Simulation summary

InGaZnO4 quenched into the amorphous state at 270 K ps⁻¹, O atom (neighbours Ga at 1.84 Å (which has 4 O), Ga at 2.00 Å (4 O), In at 2.21 Å (5 O); 2.5 Å from the defect) at an O vacancy (charge +1; the missing O was bonded to 1 In and 2 Ga; nearest metals Ga at 1.5 Å, Ga at 1.7 Å, In at 2.4 Å, In at 3.4 Å and In at 3.7 Å); LAK on r2SCAN geometries (remark: a learned potential made the glass; this form is never the stable one in HSE06); s-orbital spin population in the atom's PAW sphere: 0.015 electrons; np↑ − np↓ within the atomic PAW sphere: 0.085 electrons